Computed values

3C-SiC (F-43m), interstitial Fe, neutral, 2 unpaired electrons; DFT (r2SCAN); distance from Fe to Si (the 4th to 6th nearest Si) 2.32 Å; stretching force constant between Fe and Si (the 4th to 6th nearest Si) 3.8 eV/Å²